Simulation summary

amorphous SiO2 with 4.1 OH/nm², reaction O-[C4H12NSi]* + MoO2Cl2 → O-MoOCl2(O[C4H12NSi])* at a full inhibitor layer of bis(dimethylamino)dimethylsilane (bound by SiMe2(NMe2)2 + H* → SiC4H12N* + C2H7N; 2.1 per nm²), surface cell area 1.45 nm²; r²SCAN+rVV10 (remark: not checked against measurements; one patch of a glass that a learned potential made; the slab has a lower form); ΔE‡ relative to the separated reactants: 1.08 eV; ΔE‡ (from the adsorbed state): 1.98 eV; reaction energy to the adsorbed products, relative to the separated reactants: -0.35 eV